First-principles data

short-circuited Cr(001)/PbZr0.5Ti0.5O3(001)/Cr(001) capacitor with a tetragonal P4mm film, 17 cation planes thick, ending in PbO, ordered alloy, bcc Cr strained to fit the film, abrupt single-domain model by PBEsol with a finer k-mesh on r²SCAN+rVV10 geometries (remark: the same calculation in HSE06 missed its lab check; sensitive to spin; a band edge is near the Fermi level in r2SCAN+rVV10, so carriers may spill into the film; electrons in the film probably pin an interface's barrier) → n-type Schottky barrier with polarisation pointing away from the interface 0.18 eV, n-type SBH (polarization into the interface) 0.25 eV, Φp (P pointing away from the interface) 2.22 eV, p-type Schottky barrier with polarisation pointing towards the interface 2.14 eV